DFT results

## Hf6NiGa2 [P-62m]
HSE06 results
remark: without LO-TO splitting
highest zone-center phonon: 219 cm-1

## Ag2Sr2AsPO8 [Amm2, #38], under uniaxial strain of -1% in the [010] direction
r²SCAN results
remark: without LO-TO splitting
highest zone-center phonon: 1022 cm-1

## Sc-Pt-Pd compound ScPtPd2 [P4/mmm, #123], under 10 GPa
HSE06 results
remark: without LO-TO splitting
highest zone-center phonon: 236 cm-1

## Fe-Pd-Zn compound Fe2Pd3Zn [P4/mmm, #123]
HSEsol results
remark: without LO-TO splitting
highest zone-center phonon: 247 cm-1

## magnesium cadmium oxide (Mg3CdO4) [Pmm2, #25]
PET-OMat-S (machine-learned potential) results
remark: without LO-TO splitting
highest zone-center phonon: 582 cm-1

## SiH3I [Pmn2_1, #31], under 4.5 GPa
rVV10 results
remark: without LO-TO splitting
highest zone-center phonon: 2240 cm-1

## quaternary Heusler SnNiCoMn [F-43m, #216]
PET-OMat-S (machine-learned potential) results
remark: without LO-TO splitting
highest zone-center phonon: 225 cm-1

## InYGe2O7 [C2, #5], +1% equibiaxial strain in (001)
PBEsol results
remark: without LO-TO splitting
highest zone-center phonon: 872 cm-1